AlPdZr [P-62m] / r²SCAN / formation energy per atom -0.80 eV/atom
BiReO4(OH)2 [P1] / r2SCAN shifted to the HSE06 gap / n(0) 2.25 / optical dielectric constant 5.06 / RI at 589 nm 2.36 / optical birefringence (λ → ∞) 0.234 / birefringence Δn at 589 nm 0.279 / constringence 14
In2BaSe4 [I422] / r2SCAN+rVV10 / shear modulus 18.0 GPa / E 45.0 GPa / Poisson's ratio σ 0.25 / crystal density 5.23 g/cc / bulk modulus under hydrostatic loading 29.6 GPa / universal anisotropy index A^U 0.32
BiAsTeSe2 [R3m] / r2SCAN+rVV10 / effective mass of conduction electrons within the a–b plane 0.11 m₀ / electron m* (∥ c) 0.30 m₀
ScPd5Al [P4/mmm] / r²SCAN / volume 15.9 Å³ per atom
AgPdO2 [C2/m] / r²SCAN / main component V_zz of the EFG tensor at Ag -15.2 ×10²¹ V/m² / Ag quadrupolar asymmetry parameter η_Q 0.14
UAcCs2S4 [P2/m] / r2SCAN+rVV10 / electron occupation of the 5p subshell per cesium atom 5.9 / band center ε_5p − E_VBM of occupied Cs states -10.17 eV / electron occupation of the 6d subshell per actinium atom 1.8 / electron occupation of the 5f subshell per actinium atom 0.4 / band center ε_5f − E_VBM of occupied Ac states -3.37 eV / electron occupation of the 6d subshell per uranium atom 1.9
Rh2MgSi2 [I4/mmm] / r²SCAN / minimum Si–Si interatomic distance 2.35 angstrom / shortest Rh–Si bond length 2.36 angstrom / shortest Mg–Si bond length 3.07 angstrom
Ac3TaO7 [Cmcm] / r²SCAN / average electron effective mass 2.20 m₀
C7H4Cl4FGaO [P21/m] / r2SCAN+rVV10 / VB1–VB2 splitting 0.10 eV
Bi2La6ON [Fm-3m] / r2SCAN+rVV10 / formation energy per atom -1.46 eV/atom
CaRh6In5 [Cmmm] / r²SCAN / C44 81.0 GPa / C55 78.8 GPa / C66 54.7 GPa